DFT results

Hf2BAs (space group Cmcm) was studied in PBEsol (remark: without LO-TO splitting), where its highest-frequency Γ mode without LO–TO splitting equals 497 cm^-1.
Within rVV10, RnF3 (space group P21/c) (remark: without LO-TO splitting) is found to have a highest-frequency Γ mode without LO–TO splitting of 504 cm^-1.
CeFe2Al3 (space group P6/mmm) was studied in PBEsol (remark: not the ground state; without LO-TO splitting), where its highest-frequency Γ mode without LO–TO splitting equals 478 cm^-1.
RbLiHgSe2 (space group I-4m2) was studied in LDA (remark: without LO-TO splitting), where its highest-frequency Γ mode without LO–TO splitting equals 314 cm^-1.